Relaxed structures from a DFT study of these cases:
- the reaction Y(OCH3)* + CH3OH(g) → Y(OCH3)2* + H* (on O) at a top Y atom (originally bonded to 5 O) on bare bixbyite Y2O3(111)
- a top Y atom (originally bonded to 5 O) carrying 1 OCH3 (the surface has 1 H on its O atoms) on bare bixbyite Y2O3(111)
- a top Y atom (originally bonded to 5 O) carrying 2 OCH3 (the surface has 2 H on its O atoms) on bare bixbyite Y2O3(111)

They can include metastable forms and reference structures, such as a clean host or a free molecule. Learned potentials proposed many of the starting structures, and made any amorphous part.

A slab (C2H8O74Y48), relaxed in r2SCAN+rVV10 with the first 40 atoms held:
132
Lattice="14.9658 0 0 -7.4829 12.9608 0 0 0 27.5" pbc="T T F"
O -0.028 6.558 6
O -1.793 9.699 6
O 1.81 9.658 6
O 3.585 6.307 6.317
O -3.818 6.697 6.316
O 0.222 12.912 6.317
O 9.199 3.11 6.449
O 7.665 6.412 6.45
O 10.955 0.029 6.457
O 5.573 3.434 6.451
O 2.027 3.454 6.459
O 9.457 9.473 6.458
Y -0.003 8.639 6.75
Y 7.278 2.026 6.811
Y 9.565 5.29 6.811
Y 5.596 5.64 6.811
Y -1.866 5.791 6.893
Y 3.394 8.45 6.894
Y -1.538 11.675 6.894
Y 11.103 2.109 7.04
Y 3.754 2.286 7.041
Y 1.62 5.534 7.039
Y 7.582 8.562 7.041
Y -3.504 8.785 7.039
Y 1.873 11.597 7.039
Y 0.318 2.337 7.259
Y -5.621 11.512 7.259
Y 5.294 12.068 7.259
O 1.976 0.774 7.368
O 13.301 1.325 7.368
O 7.161 10.857 7.368
O 5.379 0.816 7.641
O 11.563 4.25 7.64
O 5.496 7.889 7.642
O -0.355 4.382 7.806
O 3.86 10.463 7.805
O -3.515 11.071 7.805
O -1.696 7.598 8.076
O 1.743 7.694 8.076
O -0.058 10.624 8.076
O 7.556 2.274 8.986
O 5.662 5.255 8.971
O 9.198 5.38 8.973
O 10.987 1.918 9.233
O 3.65 2.491 9.216
O 7.802 8.563 9.21
O -4.067 8.655 9.338
O 2.017 5.123 9.362
O -5.816 11.678 9.428
O 2.022 12.12 9.376
O 5.515 12.144 9.446
O 0.269 2.093 9.451
Y 2.141 0.882 9.813
Y 5.597 1.304 9.834
Y 11.037 4.218 9.838
Y 5.844 7.451 9.789
Y 13.105 1.382 9.897
Y 7.202 10.668 9.871
Y -0.001 4.311 10.015
Y 7.472 4.326 9.986
Y -3.74 10.799 10.001
Y 3.73 10.794 10.012
Y 9.091 1.155 10.187
Y 3.936 4.483 10.205
Y 1.828 7.263 10.211
Y 9.392 7.287 10.204
Y -2.126 7.758 10.191
Y 0.225 10.859 10.24
O -0.243 6.495 10.559
O -1.776 9.942 10.611
O 4.035 0.024 10.671
O 12.949 3.488 10.724
O 5.459 9.432 10.689
O 1.994 9.467 10.664
O 3.959 6.738 10.824
O 7.175 0.02 10.887
O 11.326 6.209 10.857
O 5.791 3.214 11.108
O 9.271 3.457 11.111
O 7.339 6.316 11.057
O 1.682 1.062 11.961
O 7.486 11.004 12.005
O 13.097 0.879 12.059
O -4.08 10.671 12.146
O 0.328 4.227 12.242
O 3.74 11.168 12.21
O 9.417 7.724 12.323
O 9.438 0.888 12.352
O 3.392 4.387 12.396
O -1.804 7.826 12.458
O 0.187 10.579 12.591
O 1.678 7.349 12.723
Y -0.296 6.294 12.759
Y 2.197 9.661 12.885
Y 5.678 9.945 12.905
Y -1.671 3.136 13.024
Y 3.804 6.58 12.991
Y -2.152 9.967 12.956
Y -3.965 12.838 12.982
Y 0.053 12.681 13.097
Y 1.817 2.854 13.168
Y 9.417 2.956 13.178
Y 5.271 3.417 13.195
Y 7.602 6.697 13.192
Y -3.637 6.822 13.168
Y -7.415 12.958 13.174
Y 11.351 0.146 13.259
Y -5.653 9.796 13.412
O -2.076 5.252 13.599
O 5.722 5.535 13.644
O 4.049 8.637 13.565
O -1.96 12.135 13.61
O 3.787 1.981 13.771
O 11.315 2.343 13.817
O 7.267 8.7 13.788
O 7.305 2.211 13.919
O 9.335 5.244 13.946
O -0.016 2.065 14.028
O -5.685 11.955 14.05
O -3.759 8.806 14.14
O 5.667 11.913 14.288
O 2.01 11.922 14.386
H 5.798 11.756 15.227
C 6.991 2.09 15.306
H 1.967 11.749 15.33
C 9.565 5.115 15.35
H 6.375 1.202 15.495
H 10.216 4.256 15.571
H 6.423 2.96 15.678
H 10.073 5.999 15.762
H 7.896 2.033 15.927
H 8.625 4.997 15.905

A slab (C2H8O74Y48), relaxed in r2SCAN+rVV10 with the first 40 atoms held:
132
Lattice="14.9658 0 0 -7.4829 12.9608 0 0 0 27.5" pbc="T T F"
O -0.028 6.558 6
O -1.793 9.699 6
O 1.81 9.658 6
O 3.585 6.307 6.317
O -3.818 6.697 6.316
O 0.222 12.912 6.317
O 9.199 3.11 6.449
O 7.665 6.412 6.45
O 10.955 0.029 6.457
O 5.573 3.434 6.451
O 2.027 3.454 6.459
O 9.457 9.473 6.458
Y -0.003 8.639 6.75
Y 7.278 2.026 6.811
Y 9.565 5.29 6.811
Y 5.596 5.64 6.811
Y -1.866 5.791 6.893
Y 3.394 8.45 6.894
Y -1.538 11.675 6.894
Y 11.103 2.109 7.04
Y 3.754 2.286 7.041
Y 1.62 5.534 7.039
Y 7.582 8.562 7.041
Y -3.504 8.785 7.039
Y 1.873 11.597 7.039
Y 0.318 2.337 7.259
Y -5.621 11.512 7.259
Y 5.294 12.068 7.259
O 1.976 0.774 7.368
O 13.301 1.325 7.368
O 7.161 10.857 7.368
O 5.379 0.816 7.641
O 11.563 4.25 7.64
O 5.496 7.889 7.642
O -0.355 4.382 7.806
O 3.86 10.463 7.805
O -3.515 11.071 7.805
O -1.696 7.598 8.076
O 1.743 7.694 8.076
O -0.058 10.624 8.076
O 7.525 2.3 8.972
O 5.673 5.278 8.977
O 9.205 5.399 8.98
O 11.003 1.902 9.215
O 3.632 2.485 9.218
O 7.822 8.568 9.211
O 2.033 12.137 9.337
O 1.998 5.151 9.358
O -4.066 8.65 9.359
O -5.807 11.656 9.438
O 5.528 12.149 9.428
O 0.282 2.105 9.457
Y 2.143 0.885 9.821
Y 5.609 1.308 9.847
Y 11.002 4.142 9.82
Y 5.852 7.449 9.799
Y 7.175 10.67 9.804
Y 13.114 1.377 9.907
Y -0.005 4.333 10.011
Y 7.488 4.319 10.022
Y -3.747 10.799 10.009
Y 3.731 10.824 10.017
Y 9.084 1.185 10.183
Y 3.932 4.496 10.179
Y 1.821 7.291 10.215
Y 9.382 7.29 10.23
Y -2.152 7.757 10.196
Y 0.295 10.936 10.206
O -0.287 6.551 10.606
O 2.018 9.485 10.633
O -1.726 9.937 10.556
O -2.004 3.497 10.687
O 5.468 9.452 10.664
O -3.448 12.948 10.697
O 11.326 6.14 10.828
O 3.953 6.757 10.809
O 7.177 0.059 10.893
O 5.755 3.24 11.064
O 9.251 3.38 11.08
O 7.401 6.359 11.069
O 1.691 1.051 11.959
O 7.514 11.001 11.96
O 13.163 0.856 12.052
O 0.365 4.28 12.226
O -3.977 10.563 12.236
O 3.78 11.193 12.202
O 9.485 0.808 12.261
O 3.378 4.406 12.363
O 9.58 7.82 12.409
O 0.236 10.647 12.492
O 1.66 7.369 12.731
O -2.009 7.861 12.664
Y -1.875 10.082 12.745
Y -0.316 6.335 12.784
Y 2.227 9.671 12.891
Y 5.62 9.962 12.882
Y -1.608 3.105 12.963
Y 11.207 6.328 13.001
Y 3.813 6.579 12.975
Y -3.915 12.823 13.011
Y 1.845 2.867 13.135
Y 9.026 9.945 13.128
Y 0.038 0.061 13.177
Y 5.26 3.436 13.157
Y 7.682 6.616 13.23
Y 0.208 12.771 13.215
Y 9.42 2.961 13.297
Y 11.254 0.187 13.362
O 4.066 8.629 13.544
O 11.428 2.428 13.61
O -2.011 5.193 13.583
O 9.364 5.191 13.635
O 5.725 5.558 13.594
O -1.879 12.133 13.614
O 3.781 1.97 13.741
O 7.141 2.224 13.748
O 7.262 8.713 13.715
O 0.041 2.07 14.036
O -5.695 11.927 14.014
O 2.052 11.474 14.325
O 5.689 11.913 14.288
O 9.394 1.112 14.833
C 6.895 2.26 15.145
H 5.826 11.727 15.221
H 2.014 11.623 15.272
H 5.897 2.677 15.387
H 6.89 1.261 15.597
H 7.632 2.867 15.685
C 9.833 1.146 16.152
H 10.69 1.828 16.281
H 10.168 0.152 16.515
H 9.051 1.471 16.859

A slab (C2H8O74Y48), relaxed in r2SCAN+rVV10 with the first 40 atoms held:
132
Lattice="14.9658 0 0 -7.4829 12.9608 0 0 0 27.5" pbc="T T F"
O -0.028 6.558 6
O -1.793 9.699 6
O 1.81 9.658 6
O 3.585 6.307 6.317
O -3.818 6.697 6.316
O 0.222 12.912 6.317
O 9.199 3.11 6.449
O 7.665 6.412 6.45
O 10.955 0.029 6.457
O 5.573 3.434 6.451
O 2.027 3.454 6.459
O 9.457 9.473 6.458
Y -0.003 8.639 6.75
Y 7.278 2.026 6.811
Y 9.565 5.29 6.811
Y 5.596 5.64 6.811
Y -1.866 5.791 6.893
Y 3.394 8.45 6.894
Y -1.538 11.675 6.894
Y 11.103 2.109 7.04
Y 3.754 2.286 7.041
Y 1.62 5.534 7.039
Y 7.582 8.562 7.041
Y -3.504 8.785 7.039
Y 1.873 11.597 7.039
Y 0.318 2.337 7.259
Y -5.621 11.512 7.259
Y 5.294 12.068 7.259
O 1.976 0.774 7.368
O 13.301 1.325 7.368
O 7.161 10.857 7.368
O 5.379 0.816 7.641
O 11.563 4.25 7.64
O 5.496 7.889 7.642
O -0.355 4.382 7.806
O 3.86 10.463 7.805
O -3.515 11.071 7.805
O -1.696 7.598 8.076
O 1.743 7.694 8.076
O -0.058 10.624 8.076
O 7.524 2.296 8.974
O 5.67 5.276 8.981
O 9.205 5.396 8.981
O 11.001 1.898 9.22
O 3.637 2.488 9.222
O 7.819 8.568 9.214
O 2.031 12.135 9.341
O 2.014 5.156 9.359
O -4.073 8.641 9.354
O -5.811 11.658 9.436
O 5.527 12.152 9.428
O 0.291 2.109 9.452
Y 2.145 0.885 9.818
Y 5.604 1.307 9.843
Y 11 4.135 9.827
Y 5.852 7.451 9.801
Y 7.173 10.671 9.807
Y 13.123 1.385 9.893
Y 0.01 4.344 10.004
Y 7.487 4.318 10.022
Y -3.754 10.792 10.003
Y 3.73 10.828 10.023
Y 9.079 1.182 10.19
Y 3.938 4.497 10.196
Y 1.833 7.301 10.223
Y 9.381 7.285 10.235
Y -2.158 7.745 10.194
Y 0.29 10.916 10.197
O -1.742 9.923 10.544
O -0.277 6.56 10.603
O 2.027 9.49 10.649
O -1.985 3.508 10.663
O 5.463 9.455 10.67
O -3.45 12.943 10.69
O 11.321 6.129 10.83
O 3.961 6.757 10.823
O 7.167 0.041 10.874
O 5.767 3.231 11.086
O 9.236 3.379 11.083
O 7.398 6.358 11.071
O 13.188 0.86 12.035
O 1.698 1.057 11.958
O 7.51 11.004 11.962
O 0.391 4.293 12.217
O -3.998 10.554 12.222
O 3.772 11.211 12.217
O 9.452 0.817 12.282
O 3.404 4.407 12.387
O 9.584 7.81 12.418
O 0.201 10.612 12.459
O 1.668 7.381 12.738
O -2.018 7.846 12.652
Y -1.902 10.057 12.736
Y -0.304 6.351 12.783
Y -1.569 3.134 12.933
Y 2.214 9.714 12.922
Y 5.613 9.973 12.887
Y 11.208 6.302 13.003
Y 3.818 6.593 12.99
Y -3.928 12.815 13
Y 1.864 2.872 13.138
Y 9.018 9.939 13.129
Y 0.044 0.067 13.177
Y 5.285 3.428 13.181
Y 7.684 6.615 13.233
Y 0.147 12.739 13.156
Y 11.288 0.245 13.318
Y 9.408 2.948 13.298
O 11.436 2.496 13.451
O -1.985 5.201 13.592
O 9.355 5.186 13.637
O 5.733 5.553 13.612
O 4.052 8.652 13.558
O -1.916 12.107 13.595
O 3.797 1.962 13.741
O 7.251 8.712 13.71
O 7.17 2.15 13.809
O 0.054 2.08 14.033
O -5.7 11.922 14.014
O 1.845 11.532 14.315
O 5.68 11.941 14.283
O 9.708 1.121 14.947
H 2.025 12.046 15.111
C 6.866 2.05 15.201
H 5.805 11.765 15.22
H 5.777 2.087 15.376
H 7.206 1.097 15.628
H 7.351 2.844 15.781
H 9.94 2.967 15.926
C 10.063 1.87 16.073
H 11.118 1.745 16.357
H 9.448 1.614 16.949

A slab (C2H8O74Y48), relaxed in r2SCAN+rVV10 with the first 40 atoms held:
132
Lattice="14.9658 0 0 -7.4829 12.9608 0 0 0 27.5" pbc="T T F"
O -0.028 6.558 6
O -1.793 9.699 6
O 1.81 9.658 6
O 3.585 6.307 6.317
O -3.818 6.697 6.316
O 0.222 12.912 6.317
O 9.199 3.11 6.449
O 7.665 6.412 6.45
O 10.955 0.029 6.457
O 5.573 3.434 6.451
O 2.027 3.454 6.459
O 9.457 9.473 6.458
Y -0.003 8.639 6.75
Y 7.278 2.026 6.811
Y 9.565 5.29 6.811
Y 5.596 5.64 6.811
Y -1.866 5.791 6.893
Y 3.394 8.45 6.894
Y -1.538 11.675 6.894
Y 11.103 2.109 7.04
Y 3.754 2.286 7.041
Y 1.62 5.534 7.039
Y 7.582 8.562 7.041
Y -3.504 8.785 7.039
Y 1.873 11.597 7.039
Y 0.318 2.337 7.259
Y -5.621 11.512 7.259
Y 5.294 12.068 7.259
O 1.976 0.774 7.368
O 13.301 1.325 7.368
O 7.161 10.857 7.368
O 5.379 0.816 7.641
O 11.563 4.25 7.64
O 5.496 7.889 7.642
O -0.355 4.382 7.806
O 3.86 10.463 7.805
O -3.515 11.071 7.805
O -1.696 7.598 8.076
O 1.743 7.694 8.076
O -0.058 10.624 8.076
O 7.561 2.279 8.979
O 5.691 5.268 8.963
O 9.212 5.412 8.974
O 10.989 1.911 9.208
O 3.654 2.462 9.214
O 7.804 8.577 9.21
O 1.992 5.136 9.343
O 0.28 2.088 9.443
O -4.042 8.659 9.358
O 5.526 12.143 9.429
O 2.034 12.163 9.367
O -5.794 11.652 9.462
Y 5.607 1.318 9.834
Y 13.112 1.377 9.808
Y 11.027 4.188 9.835
Y 5.793 7.424 9.823
Y 7.18 10.66 9.817
Y 2.146 0.905 9.891
Y 0.002 4.34 10.009
Y 7.481 4.331 10.006
Y -3.736 10.784 10.036
Y 3.733 10.809 9.986
Y 9.114 1.219 10.231
Y 3.934 4.489 10.169
Y 1.845 7.299 10.21
Y 9.36 7.316 10.199
Y -2.096 7.702 10.192
Y 0.289 10.921 10.204
O 12.972 3.442 10.575
O 2.006 9.538 10.584
O -1.71 9.858 10.645
O -0.249 6.514 10.676
O 5.455 9.444 10.666
O -3.422 12.944 10.728
O 11.321 6.214 10.804
O 3.915 6.708 10.847
O 7.217 0.072 10.916
O 5.821 3.2 11.07
O 9.281 3.439 11.076
O 7.363 6.353 11.052
O 13.024 0.902 12.048
O 1.689 1.094 12.014
O 7.486 10.999 11.974
O 0.094 4.189 12.239
O 3.416 4.25 12.238
O 3.763 11.123 12.195
O -3.967 10.515 12.275
O 9.576 0.968 12.386
O 9.507 7.827 12.368
O 1.609 7.577 12.487
O 0.222 10.661 12.527
Y -1.665 2.977 12.814
Y 2.205 9.672 12.85
Y -1.89 10.008 12.829
Y 5.585 9.85 12.898
Y 0.03 6.276 12.961
Y 11.073 6.38 12.975
O -1.957 7.652 13.018
Y -3.957 12.901 13.038
O 11.615 4.303 13.081
Y 9 9.949 13.136
Y 0.107 12.812 13.101
Y 0.091 0.093 13.176
Y 9.648 3.239 13.224
Y 5.271 3.396 13.164
Y 3.509 6.392 13.177
Y 7.497 6.622 13.232
Y 11.316 0.014 13.285
Y 1.791 3.193 13.43
O 5.597 5.511 13.629
O 3.976 8.565 13.57
O -1.901 12.122 13.589
O 9.133 5.299 13.741
O 3.76 2.008 13.845
O 7.363 2.244 13.817
O 7.243 8.727 13.768
O -5.712 11.939 14.026
O -0.085 2.076 14.06
O 1.719 5.357 14.118
O 5.691 11.844 14.254
O 2.003 11.824 14.351
O 11.242 1.941 14.471
C 7.168 2.207 15.227
H 5.86 11.672 15.184
H 1.972 11.715 15.306
H 6.101 2.124 15.494
H 11.876 3.535 15.643
H 7.66 1.335 15.692
C 11.759 2.442 15.688
H 7.572 3.104 15.718
H 12.743 2.013 15.91
H 11.085 2.217 16.525

A slab (C2H8O74Y48), relaxed in r2SCAN+rVV10 with the first 40 atoms held:
132
Lattice="14.9658 0 0 -7.4829 12.9608 0 0 0 27.5" pbc="T T F"
O -0.028 6.558 6
O -1.793 9.699 6
O 1.81 9.658 6
O 3.585 6.307 6.317
O -3.818 6.697 6.316
O 0.222 12.912 6.317
O 9.199 3.11 6.449
O 7.665 6.412 6.45
O 10.955 0.029 6.457
O 5.573 3.434 6.451
O 2.027 3.454 6.459
O 9.457 9.473 6.458
Y -0.003 8.639 6.75
Y 7.278 2.026 6.811
Y 9.565 5.29 6.811
Y 5.596 5.64 6.811
Y -1.866 5.791 6.893
Y 3.394 8.45 6.894
Y -1.538 11.675 6.894
Y 11.103 2.109 7.04
Y 3.754 2.286 7.041
Y 1.62 5.534 7.039
Y 7.582 8.562 7.041
Y -3.504 8.785 7.039
Y 1.873 11.597 7.039
Y 0.318 2.337 7.259
Y -5.621 11.512 7.259
Y 5.294 12.068 7.259
O 1.976 0.774 7.368
O 13.301 1.325 7.368
O 7.161 10.857 7.368
O 5.379 0.816 7.641
O 11.563 4.25 7.64
O 5.496 7.889 7.642
O -0.355 4.382 7.806
O 3.86 10.463 7.805
O -3.515 11.071 7.805
O -1.696 7.598 8.076
O 1.743 7.694 8.076
O -0.058 10.624 8.076
O 7.56 2.279 8.982
O 5.66 5.266 8.971
O 9.206 5.39 8.974
O 10.991 1.935 9.225
O 3.637 2.48 9.219
O 7.81 8.566 9.209
O -4.057 8.645 9.342
O 2.012 5.127 9.362
O -5.81 11.665 9.43
O 2.032 12.126 9.365
O 0.267 2.097 9.451
O 5.516 12.151 9.455
Y 2.136 0.876 9.829
Y 5.6 1.308 9.839
Y 11.022 4.208 9.824
Y 5.836 7.458 9.796
Y 13.098 1.39 9.889
Y 7.194 10.661 9.873
Y 0.011 4.313 9.997
Y 7.457 4.322 9.985
Y -3.751 10.795 10.003
Y 3.733 10.775 10.009
Y 9.112 1.162 10.194
Y 3.941 4.469 10.229
Y 1.834 7.259 10.214
Y 9.381 7.291 10.201
Y -2.125 7.762 10.186
Y 0.261 10.898 10.237
O -0.258 6.501 10.578
O -1.749 9.943 10.597
O -2.012 3.516 10.695
O 5.461 9.446 10.681
O 1.982 9.455 10.651
O -3.443 12.955 10.675
O 3.958 6.732 10.833
O 7.201 0.053 10.891
O 11.33 6.196 10.875
O 7.36 6.336 11.045
O 5.76 3.228 11.065
O 9.26 3.468 11.113
O 1.672 1.037 11.962
O 7.57 10.933 12.007
O 13.048 0.994 12.064
O 0.31 4.215 12.245
O -4.032 10.577 12.176
O 3.683 11.121 12.188
O 9.573 0.907 12.332
O 9.464 7.736 12.338
O 3.379 4.369 12.402
O -1.863 7.825 12.522
O 0.191 10.62 12.566
O 1.651 7.326 12.719
Y -0.298 6.288 12.755
Y -1.999 10.038 12.848
Y -1.583 3.119 12.946
Y 2.176 9.644 12.884
Y 3.816 6.54 13
Y 5.65 9.973 12.982
Y -3.971 12.813 12.986
Y -3.657 6.688 13.092
Y 0.053 12.838 13.129
Y 1.856 2.822 13.157
Y 9.266 2.896 13.173
Y 5.383 3.321 13.219
Y 7.598 6.678 13.18
Y 9.156 9.861 13.299
Y 3.952 12.939 13.308
Y 7.47 12.915 13.274
O 7.318 2.187 13.62
O -2.114 5.192 13.589
O 5.75 5.506 13.604
O 4.018 8.61 13.568
O -1.95 12.125 13.58
O 3.799 1.939 13.74
O 7.265 8.669 13.782
O 9.362 5.227 13.907
O -0.014 2.071 14.038
O 11.318 2.312 14.138
O -5.685 11.924 14.056
O 5.684 11.886 14.076
O -3.833 8.728 14.375
O 1.991 11.931 14.38
C 9.314 5.109 15.322
H -3.695 8.823 15.321
H 1.96 11.77 15.327
C 11.693 2.515 15.502
H 12.118 3.517 15.643
H 8.964 4.113 15.648
H 12.451 1.785 15.812
H 10.299 5.27 15.779
H 8.614 5.828 15.777
H 10.832 2.415 16.175

A slab (C2H8O74Y48), relaxed in r2SCAN+rVV10 with the first 40 atoms held:
132
Lattice="14.9658 0 0 -7.4829 12.9608 0 0 0 27.5" pbc="T T F"
O -0.028 6.558 6
O -1.793 9.699 6
O 1.81 9.658 6
O 3.585 6.307 6.317
O -3.818 6.697 6.316
O 0.222 12.912 6.317
O 9.199 3.11 6.449
O 7.665 6.412 6.45
O 10.955 0.029 6.457
O 5.573 3.434 6.451
O 2.027 3.454 6.459
O 9.457 9.473 6.458
Y -0.003 8.639 6.75
Y 7.278 2.026 6.811
Y 9.565 5.29 6.811
Y 5.596 5.64 6.811
Y -1.866 5.791 6.893
Y 3.394 8.45 6.894
Y -1.538 11.675 6.894
Y 11.103 2.109 7.04
Y 3.754 2.286 7.041
Y 1.62 5.534 7.039
Y 7.582 8.562 7.041
Y -3.504 8.785 7.039
Y 1.873 11.597 7.039
Y 0.318 2.337 7.259
Y -5.621 11.512 7.259
Y 5.294 12.068 7.259
O 1.976 0.774 7.368
O 13.301 1.325 7.368
O 7.161 10.857 7.368
O 5.379 0.816 7.641
O 11.563 4.25 7.64
O 5.496 7.889 7.642
O -0.355 4.382 7.806
O 3.86 10.463 7.805
O -3.515 11.071 7.805
O -1.696 7.598 8.076
O 1.743 7.694 8.076
O -0.058 10.624 8.076
O 7.559 2.263 8.989
O 5.659 5.259 8.972
O 9.2 5.38 8.964
O 10.991 1.921 9.225
O 3.651 2.485 9.222
O 7.804 8.571 9.206
O -4.06 8.652 9.334
O 2.015 5.128 9.358
O -5.811 11.67 9.432
O 2.027 12.125 9.378
O 0.272 2.099 9.451
O 5.518 12.151 9.454
Y 2.138 0.878 9.83
Y 5.605 1.302 9.837
Y 11.023 4.208 9.813
Y 5.846 7.462 9.805
Y 13.097 1.39 9.883
Y 7.194 10.664 9.879
Y 0.007 4.319 9.997
Y 7.471 4.328 9.976
Y -3.753 10.794 10.006
Y 3.733 10.777 10.009
Y 9.114 1.168 10.232
Y 3.937 4.484 10.202
Y 1.824 7.263 10.214
Y 9.38 7.296 10.196
Y -2.145 7.752 10.199
Y 0.255 10.88 10.223
O -0.264 6.504 10.572
O -1.758 9.941 10.606
O 4.043 0.004 10.677
O -2.008 3.517 10.685
O 5.461 9.448 10.692
O 1.979 9.456 10.65
O 3.953 6.74 10.822
O 7.202 0.038 10.911
O 11.311 6.182 10.857
O 7.367 6.324 11.04
O 5.79 3.215 11.102
O 9.265 3.424 11.076
O 1.68 1.048 11.966
O 7.562 10.958 12.011
O 13.023 1.001 12.059
O 0.324 4.225 12.238
O -4.029 10.619 12.184
O 3.666 11.149 12.182
O 9.473 7.824 12.29
O 9.494 0.955 12.412
O 3.382 4.38 12.391
O -1.893 7.819 12.514
O 0.181 10.595 12.57
O 1.651 7.336 12.717
Y -0.328 6.308 12.755
Y -1.574 3.132 12.934
Y 2.184 9.643 12.884
Y -2.042 10.008 12.865
Y 3.818 6.583 12.991
Y 5.671 9.975 12.996
Y -3.968 12.822 12.992
Y -3.759 6.61 13.112
Y 0.1 12.718 13.109
Y 1.832 2.827 13.161
Y 9.363 3.104 13.176
Y 5.266 3.424 13.185
Y 7.675 6.637 13.198
Y 11.423 0 13.301
Y 9.154 9.862 13.304
Y 7.466 12.918 13.283
O -2.097 5.186 13.569
O 9.392 5.241 13.645
O 5.726 5.535 13.607
O 4.016 8.634 13.577
O -1.927 12.141 13.602
O 3.794 1.968 13.776
O 7.284 8.676 13.782
O 7.309 2.264 13.889
O -0.015 2.077 14.038
O 11.346 2.393 14.082
O 5.666 11.903 14.076
O -5.682 11.95 14.058
O -3.827 8.754 14.355
O 1.993 11.869 14.391
C 7.061 2.148 15.292
H -3.726 8.814 15.31
H 1.985 11.675 15.332
C 11.423 2.814 15.444
H 6.015 1.867 15.481
H 11.936 3.779 15.523
H 7.685 1.365 15.75
H 7.276 3.086 15.821
H 10.419 2.939 15.885
H 11.957 2.074 16.05
